With r2SCAN meta-GGA, we obtain for TaNbTiN3 (Amm2) a D(E) averaged from about 0.2 eV below to about 0.2 eV above E_F of 0.480 states/eV per atom, a polarization-averaged intraband plasma energy of 3.156 eV and a product of resistivity and electron mean free path, averaged over directions of 15.30 10⁻¹⁶ Ω m².
With PET-OMat-S (machine-learned potential), we obtain for Co₃NiCu₂In₂ (Fmmm) a compression modulus of 132 GPa.